First-principles data

| Formula | Symmetry | System | Method | Remark | Result |
|---|---|---|---|---|---|
| In2O3 (amorphous) | - | O atom (bonded to 4 In; 3.93 Å from the defect) at interstitial H (charge +1; as a hydroxyl; nearest metals In at 2.6 Å, In at 2.7 Å, In at 3.1 Å, In at 3.3 Å and In at 3.4 Å) | HSE06 on r2SCAN geometries | such values missed their lab check; a learned potential made the glass; includes a lasting rearrangement of the glass | oxygen-17 quadrupolar coupling C_Q -1.95 MHz |
| interstitial B at the (114)[1-10] symmetric tilt grain boundary in C11b WSi2 | - | A = 0.82 nm² per solute | r2SCAN | not checked against measurements | segregation energy at the free surface for the solute in its preferred site on either fracture surface, zero at an interstitial site in bulk WSi2 (negative = segregates) -2.90 eV |
| MoO2Cl2 adsorbed on diamond(111), with one H on each top C atom | - | coverage 1.14 per nm², intact | rev-vdW-DF2//r2SCAN+rVV10 | not checked against measurements; the gap nearly closes, so it's sensitive to the cell and method | adsorption energy, negative when adsorption is favourable -0.35 eV |
| In-Ga-Zn oxide (amorphous, 2:3:1 metal atomic ratio) | - | Zn atom (bonded to 4 O at 1.91 to 1.97 Å), non-defective cell, melt-quench realization 7 | LAK on r2SCAN geometries | such values missed their lab check; a learned potential made the glass; the sign means little, as η is near 1 | ⁶⁷Zn quadrupolar coupling constant C_Q 15.8 MHz |
| Mo(110), with half a layer of O in threefold hollows (2×1) | - | O atom (in C4H9O; bonded to C, and to 2 Mo of the surface) of reacted Hf(OtBu)4 (split into C12H27HfO3 (on O) and C4H9O (on Mo)), coverage 0.55 per nm² | RPBE ΔSCF on r2SCAN+rVV10 geometries | not checked against measurements; other products may be lower | core-level O 1s binding-energy shift (relative to O bonded to C and Hf in gaseous Hf(OtBu)4, after adding the adsorbate-free surface's work function) -0.37 eV |
| elementary step N(CH3)2* → CH3NCH2* + H* on CoSi(100) (Co/Si termination, Si precoverage 12.8 nm⁻²) | - | surface cell area 1.17 nm² | optB88-vdW//rev-vdW-DF2 | the same calculation in rev-vdW-DF2 missed its lab check on clean surfaces' barriers; the barrier may be too high, as the path starts above the reactants' lowest state; the surface itself rearranges | transition-state energy relative to the adsorbed reactant 1.51 eV; transition-state energy relative to that on the clean surface, both referenced to the gas phase 0.69 eV |
| cluster of 5 Fe atoms on the bare GaN(10-10) surface | - | lowest-energy structure found, unreacted with the surface | r2SCAN+rVV10 | this method missed its lab check; the intact adatom is only metastable | Eb = [n E_adatom/slab − E_cluster/slab − (n − 1) E_slab]/n 0.71 eV |
| Si vacancy defect near the (001) Si/HfO2 interface | - | 1.7 Å inside the Si from Si/HfO2 interface 1 (top (001) face of Si), site with 4 bonds to Si | HSE06 | one site in one model; one charge is only metastable; the defect moves or rebonds away from this site; includes a wider rearrangement of the stack; not converged with the cell's size; this method missed its lab check | thermodynamic transition level ε(0/-1) relative to the Si valence band maximum 1.63 eV; (0/-1) charge transition level below the CBM of Si -0.50 eV; (0/-1) charge transition level above the VBM of amorphous HfO2 3.82 eV; depth of the (0/-1) defect level below the conduction band edge of amorphous HfO2 1.74 eV |
| single W atom adsorbed on Cu(100) at a biaxial strain of −3% | - | - | r2SCAN+rVV10 | not checked against measurements; the adatom is metastable, as it's lower once it enters or rearranges the surface; functionals disagree on its spin | minimum activation energy for surface diffusion by hopping 0.603 eV; surface exchange barrier 0.745 eV |
| decomposition step of surface-bound cyclic C(CH2CH3)CH2CH2CH2CH2 to cyclic C(CH2CH3)CH2CH2CH2CH plus adsorbed H on Rh(100) | - | - | RPBE//rev-vdW-DF2 | not checked against measurements | reaction energy at infinite separation of the adsorbed species -0.32 eV |
| monoclinic hafnium oxide | - | Lu–Si defect pair (Lu_{Hf}–Si_{Hf}), charge 0, spin 1/2, about C1 symmetry, nucleus: Hf with 7 O at 2.02 to 2.27 Å, 2.12 Å from the atom with the most spin | PBEsol on HSE06 geometries | a lower, rearranged state exists; the isotropic part lacks core polarization | A_iso(¹⁷⁷Hf) -15.1 MHz; ¹⁷⁷Hf dipolar HFC A_dip (A∥ = A_iso + 2A_dip) 0.63 MHz |
| monoclinic IGZO (InGaZnO4) | P2/m | Al–F defect pair (Al_{Ga}–F_{i}), cation-ordered cell, M = 1 μB at charge 0, M = 0 μB at charge -1 | r2SCAN | from an extrapolated curve; such values missed their lab check | relaxation energy in charge state 0, from the equilibrium geometry of charge state -1 0.42 eV; SHR in charge state 0, from the geometry of charge state -1 10 |
| reactant complex of the gas-phase ligand exchange MoOCl3 + Al(N(CH3)2)3 → MoO(N(CH3)2)Cl2 + Al(N(CH3)2)2Cl | - | doublet state | ωB97M-V//ωB97X-D3(BJ) | not checked against measurements | H − H(separated reactants) at 298 K -175.0 kJ mol⁻¹ |
| breakdown of CHCHCHCHC already adsorbed on platinum (111) into CHCHCHC* and CH* | - | - | optB88-vdW//rev-vdW-DF2 | not checked against measurements | reaction energy at infinite separation of the adsorbed species -0.03 eV |
| Al2O3 on 4H-SiC(0001) | - | C atom (bonded to 1 H at 1.11 Å and 3 Si at 1.93 to 1.94 Å; bonded to the added H; 3.9 Å into the 4H-SiC from the interface at the Si face (0001) of 4H-SiC) at interstitial H (charge +1; 4.6 Å into the 4H-SiC from the interface at the Si face (0001) of 4H-SiC) in a stack | HSE06 ΔSCF | atoms' shifts narrowly missed their lab check; one small model of the interface | ΔEB(C 1s) relative to the mean EB inside the 4H-SiC without the defect 1.53 eV |
| OH-terminated a-SiO2, reconstructed, then dosed with HCl at 0.7 nm⁻² | - | recoil ejection of HCl from the surface, outward-normal kick to the whole HCl, not covalently bound, Cl 0.22 Å below the topmost atom, 1.45 nm² surface cell at 0 K | r2SCAN | not checked against measurements; a learned potential made the glass | ΔE for removal of neutral HCl to infinity (all atoms frozen) 0.49 eV |
| unsupported 6-cation-layer slab model of the rutile (P42/mnm) TiO2 (110) surface | - | 2×1 lateral cell (38 Å²), no adsorbates, 1 substitutional Al at Ti sites and 1 H_i, dopants in cation layer 1 from the surface | LDA on r2SCAN+rVV10 geometries | the same calculation in r2SCAN+rVV10 missed its lab check | solute segregation energy E_segr from the film's mid-thickness (negative for favourable segregation) -0.048 eV per Al |
| (0001) facet of LaF3 | - | ligand transfer F* + SiBr(CH3)3 → Br* + SiF(CH3)3, which hands Br to a top La atom (originally bonded to 9 F), 1.33 nm² surface cell | rev-vdW-DF2//r2SCAN+rVV10 | not checked against measurements; includes a rearrangement after desorption | E_des(product) -0.41 eV |
| amorphous phase of Zr2Al2O7 | - | reaction Zr-O + H2 → Zr-H + H-O of one molecule with one Zr-O bond, reaction product for a single bond of length 2.23 Å selected for low TS energy, target Zr bound to 7 O, departing O bound to 3 Zr at 87° and 146° from the bond | r2SCAN+rVV10 | a learned potential made the glass; other bonds change too | partial charge of the attacked zirconium from Bader analysis 2.56 e; net Bader charge on the departing O -1.35 e; q_Bader(attacking H of the molecule) -0.56 e; q_Bader(transferred H) 0.64 e |
| TiN(111) with NH adsorbed at 100% of the lattice positions that the next N atoms would occupy | - | O atom (bonded to Ru; accepting an H bond from N; one of 2 alike) of intact adsorbed RuO4, areal coverage of 1.08 per square nanometer | PBEsol ΔSCF on r2SCAN+rVV10 geometries | its lab check passed, but had no case like this; an idealized termination; a bond of the surface opens | O 1s binding energy (referenced to the Fermi level, calibrated to one measured line) 529.71 eV |
| In-Ga-Zn oxide (amorphous, 5:1:6 metal atomic ratio) | - | In atom (bonded to 4 O at 2.02 to 2.15 Å), non-defective cell, melt-quench realization 7 | r2SCAN with semicore states | such values missed their lab check, which had only other elements; a learned potential made the glass | ¹¹⁵In C_Q 291 MHz |
| cubic Y2O3 | Ia-3 | Ge on Y's site next to interstitial O, charge +1, on the Y site with 6 O at 2.25 to 2.33 Å | r2SCAN | such values missed their lab check, which had only other elements | initial-state Y 3d core-level shift ΔEB with respect to the perfect crystal for the atom at 3.2 Å from the defect centre 0.28 eV; initial-state Y 3d core-level shift ΔEB with respect to the perfect crystal for the atom at 3.4 Å from the defect centre 0.20 eV; initial-state Y 3d core-level shift ΔEB with respect to the perfect crystal for the atom at 3.5 Å from the defect centre 0.30 eV; Y 3d core-electron binding energy shift ΔCEBE referenced to defect-free bulk (initial-state model, mean of 2 atoms at a distance of 3.6 Å from the defect centre) 0.49 eV; initial-state Y 3d core-level shift ΔEB with respect to the perfect crystal for the atom at 4.1 Å from the defect centre 0.59 eV |
| aqueous-phase scission of the titanium–oxygen bond in Ti(OH)3-OTi(OH)3 (a molecular model for TiO2) by the HF2⁻ ion | - | explicit solvation by 6 further H2O, 1 mol dm⁻³ etchant, mechanism in which the metal first coordinates the new ligand | PBE0-D3(BJ)/SMD//B3LYP-D4 | this method missed its lab check; includes the metal's uptake of water; the metal may hold too few waters; forms with a further bridge, which can be much lower, were left out | relative free energy of the product complex (PC) at 25 °C, with the sum of the isolated reactants set to zero -22.5 kJ mol⁻¹ |
| indium vacancy near the a-HfO2/a-In2O3 interface | - | 3.0 Å from interface 1 on the amorphous In2O3 side | HISS | one site in one model; a metastable level in HSE06; the glass itself may hold the carrier; includes a wider rearrangement of the stack; the same calculation in HSE06 missed its lab check | (+1/0) charge transition level above the VBM of amorphous In2O3 1.99 eV; (-2/-3) charge transition level above the VBM of amorphous In2O3 2.17 eV |
| amorphous Al2O3 film on amorphous InGaZnO4 | - | O vacancy with added N (charge 0; spin moment 1 μB; 1.4 Å into the amorphous Al2O3 from the interface; nearest its centre are N at 0.0 Å, Al at 1.8 Å and Al at 1.9 Å) in a stack | PBEsol on HSE06 geometries | atoms' shifts narrowly missed their lab check; one small model of the interface | mean initial-state O 1s core-level shift (CLS) in binding energy due to the defect for 2 atoms at 2.9 Å from its centre (higher in value of 2 inequivalent sets there) 0.03 eV; defect-induced O 1s XPS binding energy shift in the initial-state approximation for the one atom of the lower-valued of 2 types located 3.0 Å from the center of the defect -0.08 eV; initial-state O 1s core-level shift (CLS) in binding energy due to the defect for a single atom at 3.0 Å from its centre (higher in value of 2 inequivalent sites there) 0.00 eV; defect-induced initial-state Al 2p CLS of a single atom at 3.2 Å from the centre of the defect -0.04 eV; defect-induced initial-state O 1s CLS of a single atom at 3.3 Å from the centre of the defect 0.13 eV; defect-induced initial-state O 1s CLS of a single atom at 3.5 Å from the centre of the defect 0.01 eV |
| CH3CHCHC on the Si/Ti-terminated C54 TiSi2(131) surface (a < b < c setting) | - | - | optB88-vdW//rev-vdW-DF2 | the same calculation in rev-vdW-DF2 missed its lab check | formation energy (reference species: CH4(g), H2(g)) 2.88 eV |
| reaction Si3H8* → SiH3SiH2* + SiH3* on Si-terminated tetragonal MoSi2(112) precovered with 3.6 (Cp) per nm² | - | surface cell area 1.65 nm² | r2SCAN+rVV10//rev-vdW-DF2 | the same calculation in rev-vdW-DF2 missed its lab check on clean surfaces' barriers; the barrier may be too high, as the path starts above the reactants' lowest state; the layer rearranges into a higher form than its reference, and a lower one may exist; the search may have missed a lower arrangement of the layer | transition-state energy relative to the adsorbed reactant 1.71 eV; Ea,app (from the gas-phase reactant) 1.28 eV |
| bare Co(0001) | - | surface Co atom (bonded to 9 Co, and to 2 C of the adsorbate; 0.2 Å above the adsorbate-free surface's top heavy atom) beside the adsorbed product of the step ZnEt2 → ZnEt* + Et*, coverage 1.19 per nm² | PBEsol ΔSCF on r2SCAN+rVV10 geometries | its lab check passed, but had no case like this; the product may have lower forms; about the mean of a spin-split line | ΔBE(Co 2p3/2) vs. the substrate peak -0.12 eV |
| HfF4(100) | - | ligand transfer F* + SiCl4 → Cl* + SiFCl3, which hands Cl to a top Hf atom (originally bonded to 6 F; already with 1 Cl in place of as many F), 1.52 nm² cell | r2SCAN+rVV10 | - | interatomic Cl-Hf distance in the activated complex (bond made by the reaction) 2.66 Å; interatomic Si-F distance in the activated complex (bond made by the reaction) 1.86 Å; silicon-chlorine distance in the transition-state geometry, for the bond that breaks 2.38 Å; lower limit of the imaginary vibrational frequency at the transition state 74 cm-1 |
| TaN | P-6m2 | cleavage through a sheet of interstitial C in the (10-10) plane, WC-type structure, 2.95 C per nm² or 1 per 4 primitive cells of the plane, neutral cell, cut between atomic planes 1.70 Å apart, with N outermost on one side and Ta on the other | r2SCAN+rVV10 on r2SCAN geometries | not checked against measurements; r2SCAN probably overstates the clean faces' magnetism | change in the work of rigid separation from the pure host value, per carbon atom -3.22 eV; ideal cleavage strength (rigid separation, estimated at the opening where the r2SCAN stress peaks) 60.5 GPa; relative shift of the maximum traction from the pure-crystal value, estimated at the opening of maximum traction in r2SCAN -6.8 % |
| cubic gallium antimonide | - | Cu-on-Ga substitution (Cu_{Ga}), charge state -2, free-carrier scattering neglected | PBEsol (partly with r2SCAN force constants) + T-matrix and Boltzmann transport | the same calculation in r2SCAN missed its lab check on dopants that give free carriers; the defect's scattering is probably a little low; the host's gap nearly or wholly closes in this functional | phononic thermal conductivity at room temperature with 1 × 10¹⁷ defects per cubic centimeter 29.9 W/m·K; lattice thermal conductivity (LTC) with 1 × 10^18 defects/cm^3 at room temperature 29.9 W/m·K; κL at room temperature with 1 × 10¹⁹ defects/cm³ 29.2 W/m·K; lattice thermal conductivity at room temperature for a defect concentration of 1 × 10²⁰ cm⁻³ 24.4 W/m·K; kL (300 K, defect conc. 1e21 cm⁻³) 13.3 W/m·K |
| XeF2 on Si(100)(2×1) with a single NH2 and a single H on each dimer, the NH2 groups aligned on one side of the row | - | coverage 0.85 per nm², reacted: split into Xe (unbound) and 2 × F (on Si), 2 Xe-F bonds opened | rev-vdW-DF2//r2SCAN+rVV10 | not checked against measurements; other products may be lower | reactive adsorption energy relative to the gas-phase molecule (negative = exothermic) -6.41 eV |